orthorhombic titanium disilicide (space group Cmcm), Ca diffusion by exchange with a vacancy, Si-site substitution plus Si vacancy, a < c < b cell convention
functional: r²SCAN
Bader charge of Ca (at the transition state): 1.14 e
magnetic moment of Ca (at the transition state): 0 μB
relaxation volume (at the transition state): 11.7 Å³
shortest Ca-Si distance (at the transition state): 2.66 Å
shortest Ca-Ti distance (at the transition state): 2.77 Å

polar o-ZrO₂ with 3.12% of the cations replaced by Zn and 1.56% of the O sites left vacant as compensation, (111) thin film, in-plane biaxial strain -2%, one Zr₃₁ZnO₆₃ quasirandom supercell, homogeneous ferroelectric switching along the polar/spacer layer-exchange path
functional: r2SCAN+rVV10
volume per cation site (at the transition state): 33.55 Å³
calculated band gap (at the transition state): 4.05 eV

Langmuir–Hinshelwood reaction of TaNI₄* with H* yielding TaNI₃* and HI* on N-terminated epsilon-TaN(10-11)
functional: harmonic transition-state theory on RPBE//rev-vdW-DF2
remark: the path's real top is probably higher; only an estimate, as no saddle converged
log10 of the backward rate constant in s⁻¹ (300 °C, per site at unit coverages): 1.2

hexagonal molybdenum monophosphide (space group P-6m2), Pt_Mo
functional: PBEsol on r2SCAN geometries
remark: not checked against measurements
solution energy (against bulk Pt and bulk Mo): 2.15 eV

otherwise clean (110)-oriented InSb surface, reaction CH3* + H* → CH4(g) (recombinative desorption) at two bonded surface atoms (In-CH3 and Sb-H), in-plane supercell area 1.80 nm²
functional: HSE06-D3(BJ)//r2SCAN+rVV10
remark: not checked against measurements
reaction energy (to the separated products): -0.63 eV
reaction energy (to the adsorbed products, before desorption): -0.86 eV
desorption energy of the gaseous product: 0.23 eV

Si-H bond cleavage in SiH₃-H by HF in the presence of H₃O⁺ in water, direct reaction with 1 M pre-associated etchant without forming an adduct, 3 extra explicit solvent waters
functional: ωB97M-V/C-PCM//B3LYP-D4
remark: this method missed its lab check
Gibbs energy barrier at 25 °C (largest rise from the reactants or any minimum reached first): 109.9 kJ/mol
log10 of the Eyring rate per bond in s⁻¹ (25 °C, 1 mol/L of preassociated etchant): -6.5

reaction RuO(cymene)* → Ru(cymene)* + O* on Ru(10-11), cymene: p-cymene
functional: harmonic transition-state theory on RPBE//rev-vdW-DF2
remark: an adsorbate's ring lies on the surface, and has nearly left its metal
log10 of the forward rate constant in s⁻¹ (200 °C): 9.5
log10 of the forward rate constant in s⁻¹ (300 °C): 10.2
log10 of the forward rate constant in s⁻¹ (400 °C): 10.6

HfSiO4 (space group I41/amd), Co on Hf's site, charge 0, spin 5/2, about Cs symmetry, nucleus: O with 1 Si at 1.62 Å, 1 Co at 2.10 Å and 1 Hf at 2.10 Å, 2.1 Å from the atom with the most spin, mean of 2 alike
functional: r2SCAN on HSE06 geometries
quadrupole coupling eQVzz/h of ¹⁷O: 3.44 MHz
net spin on the atom (in its Voronoi cell): 0.156 electrons

the reaction N2O* → N2* + O* on Rh(111) precovered with 1.9 (MeCp) per nm², 1.57 nm² cell
functional: rev-vdW-DF2
remark: not checked against measurements
reaction energy (each species adsorbed separately): -2.31 eV

C_O with added H near the a-HfO₂/a-InGaZnO₄ interface, 3.7 Å into the a-InGaZnO₄ from interface 2
functional: TASK
remark: one site in one model; a metastable level in HSE06; the glass itself may hold the carrier; includes a wider rearrangement of the stack; the same calculation in HSE06 missed its lab check
transition level above valence band of amorphous InGaZnO4 (+4/+3): 0.87 eV

alpha-aluminum(III) oxide, Niᵢ, charge +3, spin 1/2, about Ci symmetry, nucleus: O with 4 Al at 1.89 to 2.09 Å and 1 Ni at 1.98 Å, 1.98 Å from the atom with the most spin, mean of 2 alike
functional: HSE06
principal ¹⁷O hyperfine value (smallest in size): -29.2 MHz
principal ¹⁷O hyperfine value (middle in size): -29.4 MHz
principal ¹⁷O hyperfine value (largest in size): -89.6 MHz
core-polarization part of the isotropic ¹⁷O hyperfine coupling: 15.8 MHz

nitrogen vacancy near the Si₃N₄/GaN(1-100) interface, GaN side of interface 2, depth 1.6 Å, 4 Ga first neighbours
functional: HISS
remark: one site in one model; the same calculation in HSE06 missed its lab check
transition level above valence band of GaN (+1/0): 3.38 eV
transition level above valence band of GaN (0/-1): 3.38 eV

HF-induced splitting of ScF₂(H₂O)-OSc(OH)₂(H₂O) (Sc₂O₃ model cluster) at its Sc–O bond under aqueous conditions, pathway with the entering group first bound to the metal, at 1 M etchant with 3 more explicit waters
functional: ωB97M-V/SMD//B3LYP-D4
remark: this method missed its lab check; the metal has fewer neighbors than in many solids, so may react far more easily than its film; the metal may hold too few waters; ωB97M-V's barriers on metals are below measured ones; forms with a further bridge, which can be much lower, were left out
gas-phase electronic part of the Gibbs energy barrier at 25 °C: 29.2 kJ/mol
continuum solvation part of the Gibbs energy barrier at 25 °C: 20.6 kJ/mol
zero-point part of the Gibbs energy barrier at 25 °C: -3.8 kJ/mol
entropic (-TΔS) part of the Gibbs energy barrier at 25 °C: 5.7 kJ/mol

pristine RuO₂(110), ordered monolayer of the carboxylic acid C13H26O2 (R-COOH → RCOO* + H*, R = dodecyl, H* on a surface anion), 2.55 molecules/nm², 1 per cell
functional: BEEF-vdW on rev-vdW-DF2 geometries
remark: this kind of calculation missed its lab check; r2SCAN+rVV10's magnetism here may be an artefact; such changes were mostly too negative; without spin, though the layer may be magnetic
change in work function on coating: -0.84 eV

bare Ni(111), ordered monolayer of the phosphonic acid C12H24F3O3P (R-PO(OH)2 → RPO3H* + ½ H2, R = 12,12,12-trifluorododecyl), 3.21 molecules per nm², 1 per cell
functional: r2SCAN+rVV10 on rev-vdW-DF2 geometries
remark: not checked against measurements; uncertain by about 0.2 μB
change in the ferromagnetic slab's spin moment on coating: 0.3 μB per molecule

aluminium antimonide, Cd_Al, using elemental reference phases for the atomic chemical potentials
functional: HSE06
remark: not checked against measurements
formation energy with Fermi level in mid gap: 0.54 eV
most stable charge with Fermi level in mid gap: -1 e
formation energy with Fermi level at valence band top (charge -1): 1.42 eV

bromellite (beryllium monoxide), Bi_Be
functional: r²SCAN
Bader charge of the Bi atom (defect charge +3): 2.52 e
Bader charge of the Bi atom (defect charge +2): 2.17 e
Bader charge of the Bi atom (defect charge +1): 1.92 e
Bader charge of the Bi atom (defect charge 0): 1.33 e
Bader charge of the Bi atom (defect charge -1): 0.69 e
Bader charge of the Bi atom (defect charge -2): 0.11 e

GaN(10-10), with one NH2 on each top Ga and one H on each top N, reaction N-H* + Ti(NMe2)4 → N-Ti(NMe2)3* + HNMe2 (first ligand exchange), 0.99 nm² cell
functional: HSE06-D3(BJ)//r2SCAN+rVV10
remark: not checked against measurements; includes a rearrangement after desorption
desorption energy of the gaseous product: -0.30 eV

hexagonal hafnium diboride (space group P6/mmm), (0001) cleavage, structure type: AlB₂, bulk layer spacing at the cut: 1.74 Å, terminations of the two faces: B/Hf
functional: r²SCAN
remark: r2SCAN probably overstates the clean faces' magnetism
rigid separation energy (at a rigid opening of 1.05 Å): 4.356 J/m²
rigid separation energy (at a rigid opening of 1.4 Å): 5.759 J/m²
rigid separation energy (at a rigid opening of 1.9 Å): 7.128 J/m²
rigid separation energy (at a rigid opening of 2.6 Å): 8.006 J/m²
rigid separation energy (at a rigid opening of 3.6 Å): 8.359 J/m²
rigid separation energy (rigidly separated, far apart): 8.477 J/m²

Si dangling bond (backed by two Si and one Ge) with added Cl near the interface of HfO2/SiO2 on Si0.5Ge0.5(001) strained to Si, 0.6 Å into Si₀.₅Ge₀.₅ from interface 1 (top (001) face of Si₀.₅Ge₀.₅, in contact with SiO₂)
functional: HISS
remark: one site in one model; shallow levels aren't counted; a lower structure may be missing
stable charge across the gap of Si0.5Ge0.5: 0.00 e

cadmium(II) telluride, V_Te–P_Te center, charge +1, Cs symmetry, local vibrational mode: the 3rd highest of 4 found about its light atoms, mainly a stretch of Cd-P
functional: RPBE at r2SCAN's lattice
harmonic wavenumber (64-site cell, one k-point): 279 cm-1

bare β-Ga2O3(010), F atom (bonded to Mo; F-Mo 1.86 Å) of intact adsorbed MoF6, coverage 0.73 per nm²
functional: PBEsol ΔSCF on r2SCAN+rVV10 geometries
remark: not checked against measurements; the surface is metastable, as it has a lower form; partly dissociated, with a bond stretched by over 18%; at best metastable, as a reacted form is lower; a bond of the surface opens; less sure, as electrons probably drifted into a level that the hole pulls down
core-level F 1s binding-energy shift (relative to F bonded to Mo in gaseous MoF6): -3.19 eV

vacancy-compensated Mg-doped Hf₀.₂₅Zr₀.₇₅O₂ in the antipolar Pbca structure, 3.12% Mg on cation sites, 1.56% V_O on O sites, fully relaxed, single Zr₂₄Hf₇MgO₆₃ SQS
functional: r2SCAN+rVV10
effective coordination number of O: 3.4
mean bond length of O: 2.140 Å

4H-carborundum, V_C–Ge_Si center, hexagonal Si site plus cubic (k) C site, M(q = -1) = 1 μ_B, M(q = -2) = 0 μ_B
functional: r²SCAN
remark: this method missed its lab check
transition level above valence band (-1/-2): 2.36 eV
transition level below conduction band (-1/-2): 0.24 eV